DFT results

hexagonal InPt5 (P-62m, No. 189) | LDA | formation energy -0.17 eV per atom
CaAl2SiGeO8 (P3) | LDA (remark: doubtful: it includes the strain energy of another functional's geometry) | E_mix (ref. CaAl2Si2O8 and CaAl2Ge2O8, both P-3) 5.496 meV/atom
tetragonal K2TeO4 (I4/mmm, No. 139) | HSE06 (remark: doubtful: two programs disagree under PBEsol) | calculated smallest valence-to-conduction band gap at the same k-point 3.846 eV
orthorhombic Ru4Sr2Si2AsP (Amm2, No. 38), ε_[010] = -2%, uniaxial | optB88-vdW | near-Fermi-level density of states (DOS, window half-width ≈ 0.2 eV) 0.457 states/eV per atom